Calculated properties

PBEsol on r2SCAN+rVV10 geometries gives wurtzite AlN, 180° DW, (21$\bar{3}$0) wall plane, V_Al at the wall (IDB* wall with one kink per 2.5 unit cells, moving by kink propagation, q = -3, wall area per defect 123 Å²) (remark: not checked against measurements; uncorrected for its images' field, which can attract the wall) an unsigned energy difference of the defect between the two domains of 0.000 eV.

HSE06 predicts that Ag on Ti's site in rutile TiO2 (P42/mnm) (charge 0, spin 1/2, about D2h symmetry, nucleus: Ti with 6 O at 1.92 to 2.02 Å, 2.97 Å from the atom with the most spin, mean of 2 alike) (remark: hardly checked against measurements for such a metal; this charge is never the stable one) has a ⁴⁷Ti principal hyperfine coupling constant (smallest in magnitude) of 0.61 MHz, a principal value of A(⁴⁷Ti) with the second-largest magnitude of 0.63 MHz, a ⁴⁷Ti principal hyperfine coupling constant (largest in magnitude) of 1.20 MHz and a core-polarization (CP) term of the ⁴⁷Ti contact hyperfine interaction of 0.44 MHz.

r²SCAN gives a Sc–N defect pair (Sc$_{Hf}$–N$_{O}$) in ordered Hf$_{0.5}$Zr$_{0.5}$O$_2$ (#7) (polar orthorhombic phase, Hf and Zr in alternate (001) planes, charge +1, at a 3-fold site of O, C1 symmetry, local vibrational mode: the only one, mainly a stretch of O-N) a fractional contribution of the defect's nitrogen atom to the kinetic energy of the mode of 0.53 and a mode kinetic energy fraction on O at 1.40 Å from the defect's N of 0.46.

HSE06 (relaxed in HSE06) gives interstitial H in amorphous In-Hf oxide (In:Hf = 5:1) (mean over samples) (remark: a learned potential made the glass; not checked against measurements; the RPA puts such levels lower in energy) a (+1/-1) transition level below the conduction band minimum (most stable site for each charge state, hydride only for charge -1) of -0.93 eV.

ωB97X-D3(BJ) gives gas-phase ligand exchange between SnH(CH$_3$)$_3$ and AlH$_3$ to form SnH$_2$(CH$_3$)$_2$ and AlH$_2$(CH$_3$) a length of the newly formed Sn–H bond in the first product of 1.71 Å, a Mayer bond order of the new Sn-H bond in the first product of 0.94, a first product's Hirshfeld charge on tin of 0.43 e, a length of the newly formed Al–C bond in the second product of 1.95 Å, a Mayer bond order of the new Al-C bond in the second product of 1.07 and an Al Hirshfeld charge (product 2) of 0.52 e.

r2SCAN+rVV10 predicts that polar Pca2₁ Hf$_{0.75}$Zr$_{0.25}$O$_2$ containing Ca on 3.12% of cation sites together with compensating O-site vacancies on 1.56% of O sites (zero stress, one Hf$_{23}$Zr$_8$CaO$_{63}$ special quasirandom structure (SQS)) has a mass density of 9.120 g/cc and an effective infrared-active mode frequency of 307 cm-1.

HSE06-D3(BJ)//r2SCAN+rVV10 with a ωB97M-V cluster correction gives the reaction SiH3(g) + Cl* → SiH3Cl(g) (abstraction by a radical) at a surface Sn atom next to Ge on chlorine-passivated germanium (001) surface with 2×1 periodicity (2.56 nm² surface cell) (remark: not checked against measurements) a net reaction energy including product desorption, from separated reactants to separated products of -1.36 eV, a reaction energy excluding product desorption (separated reactants to adsorbed products) of -1.70 eV and a desorption energy of the gaseous product of 0.33 eV.

r2SCAN on r2SCAN+rVV10 geometries predicts that a surface Al atom (bonded to 4 O, and to N of the adsorbate; 1.7 Å below the adsorbate-free surface's top heavy atom) beside intact adsorbed ZrCp(NMe2)3 on amorphous Al$_2$O$_3$ bearing 7.2 OH groups per square nanometer (coverage 0.45 × 10¹⁴ cm⁻²) (remark: one small patch, and a learned potential made the glass; the surface is metastable, as it has a lower form; at best metastable, as a reacted form is lower; a bond of the surface opens) has an Al Bader charge (ground state) of 2.50 e and a Bader charge on core-ionised Al, counting the hole's positive charge of 2.89 e.

r²SCAN predicts that Mo replacing Si at the coincidence-lattice interface between Si-terminated CoSi$_2$(111) and Ta-terminated TaN(0001) in the WC structure (solute on an Si site, 2.4 Å from the interface, 0.86 nm²/solute, 7:12 matched surface cells, rotated 10.9°, TaN strained by -2.2%/-2.2%) (remark: not checked against measurements; an idealized interface, with no sites tried inside the TaN; may depend strongly on the coverage) has an energy of the segregated solute minus that of the solute on a substitutional site in bulk CoSi$_2$ of -0.15 eV.

r2SCAN+rVV10 gives the reaction Si-H* + SiH2(NHtBu)2 → Si-SiH2(NHtBu)* + tBuNH2 (ligand exchange on a hydrogen-ended surface) on Si(100)-2×1 fully terminated by H–Si–Si–H dimers (1.18 nm² supercell) (remark: not checked against measurements) an adsorption energy prior to reaction (negative values indicate binding) of -0.56 eV, a reaction energy after byproduct desorption, relative to the separated reactants of 0.24 eV, a final-state energy with the by-product desorbed, referenced to the isolated reactants (best site found) of 0.16 eV, an energy change on going from infinitely separated reactants to surface-bound products, before any desorb of -0.07 eV and a desorption energy of the gas-phase product of 0.31 eV.

rev-vdW-DF2 gives the reaction MoBr4* → MoBr3* + Br* on Si-terminated tetragonal MoSi2(112) precovered with 8.1 Cl per nm² (1.24 nm² cell) (remark: this method missed its lab check on clean surfaces' barriers; the surface itself rearranges; the layer has a lower arrangement that the search missed; the saddle has no imaginary mode on a rigid slab; the layer rearranges into a higher form than its reference, and a lower one may exist; may include a further rebuilding of the surface) an intrinsic activation energy of the surface step, from the adsorbed reactant of 1.17 eV.

DD-RSH-CAM predicts that Sr on Cd's site in zinc-blende CdS (F-43m) has a Sr–S nearest-neighbour bond length for charge +2 of 2.76 Å, a Δr(Sr) from the lattice site, q = +2 of 1.48 Å, a Sr–S nearest-neighbour bond length for charge 0 of 2.75 Å and a Δr(Sr) from the lattice site, q = 0 of 0.07 Å.

LAK on r2SCAN geometries predicts that an In atom (bonded to 6 O; 3.86 Å from the defect) at interstitial H (charge -1; as a hydroxyl; nearest metals Zn at 2.5 Å, Zn at 2.6 Å, Zn at 2.6 Å, In at 2.7 Å and In at 2.7 Å) in non-crystalline In-Zn oxide of metal composition In:Zn = 1:2 (remark: such values missed their lab check, which had only other elements; a learned potential made the glass; it may ionize in a larger cell; metals trap two of the electrons, and in HSE06 such forms are almost never as stable as charge +1; includes a lasting rearrangement of the glass) has a ¹¹⁵In quadrupolar coupling constant C_Q of 113 MHz.

HSE06 ΔSCF on r2SCAN+rVV10 geometries gives a B atom (in BCl2; bonded to 2 Cl, and to 2 O of the surface) of reacted BCl3 (split into BCl2 (on Ga and O) and Cl (on Ga)) on clean β-Ga$_2$O$_3$(010) slab (coverage 0.73 × 10¹⁴ cm⁻²) (remark: its lab check passed, but had no case like this; the surface is metastable, as it has a lower form; other products may be lower) an E$_B$(B 1s) (adsorbate-free surface E$_{vac}$ = 0, calibrated to one experimental line) of 199.28 eV.

HSE06 on r2SCAN geometries predicts that an In atom (bonded to 6 O; 2.73 Å from the defect) at an O vacancy holding one H (charge -1; as H on metal; the missing O was bonded to 3 In and 1 Ga; nearest metals Ga at 1.7 Å, In at 2.0 Å, In at 2.4 Å, In at 2.7 Å and In at 2.9 Å) in non-crystalline In-Ga oxide of metal composition In:Ga = 1:1 (remark: such values missed their lab check, which had only other elements; a learned potential made the glass; the structure isn't a minimum in HSE06; it may ionize in a larger cell; metals trap two of the electrons, and in HSE06 such forms are almost never as stable as charge +1) has a ¹¹⁵In quadrupolar coupling constant C_Q of -206 MHz.

HISS gives a Ga dangling bond back-bonded to three N atoms near the interface of SiO$_2$ on the polar faces of GaN (0.7 Å into the GaN from interface 1, the Ga face, (0001), of GaN against SiO2, total charge 0, reaction: Ga• + HCl → Ga-Cl + H) (remark: one path at one site in one model; the released atom ends up bonded, not free; an end point may not be fully relaxed; more than one step, with one saddle converged; the path dips below its start; not checked against measurements) a barrier for the forward reaction of 0.92 eV.